Computed values

According to r2SCAN, Sc3FeN [Pm-3m, No. 221] has a frequency of the lowest Γ-point optical mode (negative values denote imaginary frequencies) of 129.6 1/cm.
At the HSE06 level, AlCuMg2Se4 [I-42m, No. 121] shows a frequency of the lowest Γ-point optical mode (negative values denote imaginary frequencies) of 66.88 1/cm.
According to PBEsol, SrLa2O2F4 [I4/mmm] has a frequency of the lowest Γ-point optical mode (negative values denote imaginary frequencies) of -29.91 1/cm, an average ε∞ of 3.493, a polarization-averaged long-wavelength refractive index of 1.869 and an extraordinary minus ordinary refractive index of -0.049.
According to PET-OMat-S (machine-learned potential), Al3GaAs2Sb2 [P3m1, No. 156] (+2.25% shear strain between [0001] and [11-20]) has a frequency of the lowest Γ-point optical mode (negative values denote imaginary frequencies) of 40.85 1/cm.
According to LDA, AgHS [Aem2, No. 39] (+1.5% biaxial strain in the (100) plane) (remark: doubtful: it relaxed to a cell whose proportions differ from the given one's by over 8%) has a frequency of the lowest Γ-point optical mode (negative values denote imaginary frequencies) of 51.34 1/cm.
According to r2SCAN+D3(BJ), Mg2Ca2AsSe2Cl [Imm2, No. 44] has a frequency of the lowest Γ-point optical mode (negative values denote imaginary frequencies) of 26.34 1/cm, an average ε∞ of 5.689 and a polarization-averaged long-wavelength refractive index of 2.385.
According to PET-OMat-S+D3(BJ) (machine-learned potential), ZnCd3Te4 [Amm2, No. 38] (+3% uniaxial strain along [100]) has a frequency of the lowest Γ-point optical mode (negative values denote imaginary frequencies) of 21.87 1/cm.
According to SevenNet-0 (machine-learned potential), Ba3Sr [P-6m2] has a frequency of the lowest Γ-point optical mode (negative values denote imaginary frequencies) of 23.90 1/cm.